Q: What does Boltzmann equation in PET-MAD, on a structure that the potential relaxed and DFT didn't give for Cu2MgF6 (space group No. 14) (temperature: 300)?
A: The Tr(κL)/3 at 300 K (BTE, ML interatomic potential) is 3.55 W m-1 K-1, the MLIP-BTE lattice thermal conductivity κL in the best-conducting direction at 300 K is 4.58 W m-1 K-1, the smallest eigenvalue of κ_lat (ML potential, phonon BTE, T = 300 K) is 2.76 W m-1 K-1, the max-to-min anisotropy ratio of the phonon thermal conductivity at 300 K from BTE calculations with a machine-learned force field is 1.66, the direction-averaged LTC in the isotopically pure limit at 300 K (MLP-based phonon BTE) is 3.55 W m-1 K-1 and the MLIP-BTE average phonon linewidth normalized by frequency at 300 K is 3.33 %.